First-principles data

Within ωB97M-V/SMD//B3LYP-D4, the aqueous cleavage of the Al-Sb bond of AlCl2(H2O)-SbH2 (a cluster model of AlSb) by HBr (3 further explicit waters, etchant at 1 mol/L, its parts already together, direct path with no adduct) (remark: this method missed its lab check; the metal has fewer neighbors than in many solids, so may react far more easily than its film; the metal may hold too few waters; ωB97M-V's barriers on metals are below measured ones) is found to have a ΔE‡_elec(gas) contribution to ΔG‡ (25 °C) of 27.5 kJ/mol, a continuum solvation term of the activation Gibbs energy ΔG‡ at 25 °C of 23.7 kJ/mol, a ZPE contribution to ΔG‡ at 25 °C of -0.1 kJ/mol, a thermal enthalpy contribution to ΔG‡ at 25 °C of -3.5 kJ/mol and an entropic component of the activation free energy (−TΔS, 25 °C) of 9.0 kJ/mol.
Within ωB97M-V/SMD//B3LYP-D4, Si-Cl bond cleavage in Si(SiH3)3-Cl (cluster model of halogen-etched Si) by aqueous OH⁻ (no further explicit waters, etchant at 1 mol/L, direct path with no adduct) (remark: this method missed its lab check; rough, as its top isn't a saddle; with so few waters the barrier may be far off) is found to have a ΔE‡_elec(gas) contribution to ΔG‡ (25 °C) of -126.0 kJ/mol, a continuum solvation term of the activation Gibbs energy ΔG‡ at 25 °C of 110.7 kJ/mol, a ZPE contribution to ΔG‡ at 25 °C of 6.1 kJ/mol, a thermal enthalpy contribution to ΔG‡ at 25 °C of -0.9 kJ/mol and an entropic component of the activation free energy (−TΔS, 25 °C) of 30.4 kJ/mol.